Simulation summary

1. dried a-SiO$_{2}$ with strained, exposed Si atoms and 1.4 free OH groups per nm², surface Si atom (bonded to 4 O, and to O of the adsorbate; 1.1 Å below the adsorbate-free surface's top heavy atom; one of 2 alike) beside intact adsorbed Hf(OMe)4, surface coverage 0.69 nm⁻²: r2SCAN+rVV10 (remark: one small patch, and a learned potential made the glass; the surface is metastable, as it has a lower form; at best metastable, as a reacted form is lower) smallest bonded Si–O distance 1.66 angstrom, longest Si–O bond 1.75 angstrom, surface–adsorbate Si–O bond length 1.85 angstrom